{"compound": "Cr1 N5 Ti4", "space_group": "R-3m, rhombohedral", "system": "under 12 GPa", "method": "WC", "density of electronic states g(E) within roughly 0.2 eV on either side of the Fermi level [states/eV per atom]": 0.420, "spin polarization near the Fermi level [%]": -0.93, "maximum site-projected spin moment [μ_B]": 1.829}
{"compound": "Ga2 In1 Sb3", "space_group": "P3m1, trigonal", "method": "DFT-PBE", "average volume per atom [Å3/atom]": 32}
{"compound": "Ca1 O6 Sn2 Sr1", "space_group": "Fm-3m, cubic", "method": "MACE-MPA-0 (machine-learned potential)", "formation energy from the elements [eV per atom]": -2.3}
{"compound": "tetragonal SrSnO3", "space_group": "I4/mcm", "method": "DFT (r2SCAN)", "formation energy from the elements [eV per atom]": -2.5}